HISS run on monoclinic hafnium(IV) oxide (P21/c, #14), (H_i–H_i) defect complex, spin state with total moment 0 μB for defect charge 0 and 1 μB for defect charge -1 (remark: one charge is never the lowest (negative U)) finished: offset ΔQ of the potential energy curve minima for charge states 0 and -1 = 2.31 amu^½ Å, max. atomic displacement, 0/-1 = 0.92 Å
DD-r²SCAN run on β-trisilicon tetranitride, (P_Si–H_i) defect complex, total magnetization (μB): 0 for q = +2, 1 for q = +1, metastable minimum for q = +2 (remark: it has rearranged away from the named sites; one charge is never the lowest (negative U); the pair isn't bound at some charges) finished: offset ΔQ of the potential energy curve minima for charge states +2 and +1 = 1.89 amu^½ Å, max. atomic displacement, +2/+1 = 1.17 Å